Calculated properties

[a hydrogen-like model (on r2SCAN's band mass)] AgCdGaTe3 (I-42d), Zn on Ga's site (remark: a hydrogen-like estimate): dopant acceptor level above the valence-band top = 0.04 eV, defect's deepest level, from the nearer band edge = 0.04 eV